Simulation summary

At the rev-vdW-DF2 level, CHNC(CH3)NC adsorbed on Rh(111) (remark: this method missed its lab check) shows a ΔE$_f$ (vs. CH$_4$(g), NH$_3$(g), H$_2$(g)) of 4.44 eV.
According to optB88-vdW//rev-vdW-DF2, CH2 adsorbed on Hf/N-terminated HfN(100) (remark: the same calculation in rev-vdW-DF2 missed its lab check; the program warned about an electronic state) has an E$_f$ (vs. CH$_4$(g), H$_2$(g)) of 0.94 eV.
At the rev-vdW-DF2 level, Ni(dmap) adsorbed on Ni/Si-terminated NiSi(010) (axes b < a < c) (dmap: 1-dimethylamino-2-propoxide) (remark: this method missed its lab check) shows an E$_{form}$ (ref. Ni(s), CH$_4$(g), H$_2$O(g), NH$_3$(g), H$_2$(g)) of 1.66 eV.
According to optB88-vdW//rev-vdW-DF2, CH3CHCH adsorbed on Si-terminated tetragonal WSi2(112) (remark: the same calculation in rev-vdW-DF2 missed its lab check) has an E$_f$ (vs. CH$_4$(g), H$_2$(g)) of 2.02 eV.